First-principles data

[GGA-PBE] SrLaSi4 [P2/c] (remark: doubtful: it includes the strain energy of another functional's geometry): energy of mixing from SrSi2 and LaSi2 in the I41/amd structure = 1.106 meV/atom